Simulation summary

PBEsol gives Mn3FeCo2Ni6 [Pmm2] (biaxially strained by +2% in the (001) plane) a magnetic moment of 1.37 μB/atom.

HSE06 predicts that YTaGa [P4/nmm] has a formation energy of -0.46 eV/atom.

HSE12 gives TaPt6Pb [Amm2] ((100) plane strained biaxially by +1%, remaining dimensions unchanged) a calculated band gap of 0.00 eV.

r2SCAN gives TaFeNi2 [Amm2] a lattice constant a of 4.248 Å, a lattice constant b of 5.106 Å, a lattice constant c of 9.039 Å, a density of 12.00 g/cm³, a mean distance to the nearest neighbour of 2.496 Å and a shortest distance from Ni to another atom of 2.470 Å.

evGW@r2SCAN predicts that CaSrZr2O6 [I-42m] (at 4 GPa) has a calculated smallest direct gap of 6.371 eV.

HSE06 gives HfZr2N3 [P21/m] a density of states within about 0.4 eV of the Fermi level of 0.261 states/eV per atom.

PBEsol+D3(BJ) predicts that Al8Sn [I4/mmm] has a density of states within about 0.2 eV of the Fermi level of 0.402 states/eV per atom.

HSE03 gives VRuNiSi3 [Pmm2] a density of states within about 0.2 eV of the Fermi level of 0.371 states/eV per atom.

r2SCAN gives RuPN [Cm] a density of 6.990 g/cm³, a mean distance to the nearest neighbour of 1.834 Å, a lattice constant a of 9.087 Å, a lattice constant b of 5.644 Å, a lattice constant c of 5.411 Å and a β of the conventional cell of 90.25 °.

BEEF-vdW predicts that NbRuCoPt [Pmmm] (+1.5% biaxial strain in the (001) plane) has a volume of 14.6 Å³/atom.

HSE06 gives YCuZnAl2 [I4mm] (remark: doubtful: it includes the strain energy of another functional's geometry) a formation energy of -0.46 eV/atom.

PET-OMat-S (machine-learned potential) gives HfZr2Ru4Ge4 [Immm] a shear modulus (Hill average) of 56.98 GPa, a Young's modulus (Hill average) of 154.1 GPa, a Poisson's ratio (Hill average) of 0.353, a longitudinal speed of sound in a polycrystal of 5.127 km/s, a transverse speed of sound in a polycrystal of 2.446 km/s and an elastic Debye temperature of 320.2 K.

AM05 gives Pt4Fe4Ga [I4/mmm] a density of states within about 0.2 eV of the Fermi level of 0.886 states/eV per atom, a spin polarisation near the Fermi level of -65.54 % and a largest spin moment on one atom of 2.758 μB.

N12 predicts that Y3CoAl3Si2 [P-62m] has a density of states within about 0.2 eV of the Fermi level of 0.284 states/eV per atom.

rev-vdW-DF2 gives Pt2Ni3TiAl6 [Amm2] a density of states within about 0.4 eV of the Fermi level of 0.469 states/eV per atom.

r2SCAN predicts that Cs2ScBr5 [P4/mmm] (constrained to the Cs2ScCl5 lattice) has a bulk modulus of 24 GPa.